Simulation summary

[r²SCAN+rVV10 with HSE06 band edges] La4N2Se3 in C2/c, interstitial La, in the growth that favours it most (remark: further charges may be stable): formation energy in the +3 charge state with the Fermi level at the valence band maximum = -2.71 eV, formation energy in the +2 charge state with the Fermi level at the valence band maximum = -0.83 eV, formation energy in the +1 charge state with the Fermi level at the valence band maximum = 1.51 eV, formation energy in the 0 charge state with the Fermi level at the valence band maximum = 3.71 eV, formation energy in the -2 charge state with the Fermi level at the valence band maximum = 8.95 eV